Calculated properties

Calculations on CsMgBr3 (No. 221) with HSE06 under pressure (with r2SCAN+rVV10's cells and pressures) yield a dE_g/d(ln V) (HSE06) of -4.00 eV and a HSE06 minimum direct gap deformation potential dE_g^dir/d ln V of -4.02 eV.
With HSE06 under pressure (with r2SCAN's cells and pressures), we obtain for CsHgCl3 (No. 140) a dE_g/d(ln V) (HSE06) of 6.57 eV and a HSE06 minimum direct gap deformation potential dE_g^dir/d ln V of 7.03 eV.
Calculations on Rb2AgIrBr6 (No. 225) with HSE06 under pressure (with r2SCAN+rVV10's cells and pressures) yield a dE_g/d(ln V) (HSE06) of -0.08 eV and a HSE06 minimum direct gap deformation potential dE_g^dir/d ln V of -0.08 eV.
With HSE06, on r2SCAN's cells, we obtain for beta-TeO2 (No. 61) a dE_g/d(ln V) (HSE06) of 2.73 eV.